Calculated properties

Crystal; Space group; Method; Remark; Mixing energy relative to In3AsSb2 and In3AsP2 in the Cmc21 structure [meV atom⁻¹]
In6As2Sb3P; Cm, #8; revPBE; doubtful: it includes the strain energy of another functional's geometry; 14.57
In3AsSbP; Cmc21, #36; revPBE; doubtful: it includes the strain energy of another functional's geometry; 14.81